{"compound": "substrate-free ZrO2 film 8 cation layers thick, cut parallel to the (001) plane of the monoclinic P21/c crystal", "system": "with 2 × (O replaced by 2 F) on each face per 27 Å² cell", "method": "HSE06 on r²SCAN+rVV10 geometries", "remark": "this method missed its lab check; the k-mesh can miss a band edge", "ionization energy from the bulk VBM averaged over both surfaces [eV]": 10.18}
{"compound": "substrate-free HfO2 film 6 cation layers thick, cut parallel to the (110) plane of the tetragonal P42/nmc crystal", "system": "indexed on a 3.6 × 3.6 × 5.2 Å cell, with 1 HF taken up on each face per 26 Å² cell", "method": "one-shot HSE06 on r²SCAN+rVV10 orbitals and geometries", "remark": "not checked against measurements; it may have no barrier to the lower form; sensitive to the arrangement of H; only metastable; the k-mesh can miss a band edge", "VBM depth below the mean vacuum level of the two faces [eV]": 8.52, "EA (average of both surfaces) [eV]": 2.63, "computed band-gap energy (counting any surface states) [eV]": 5.89}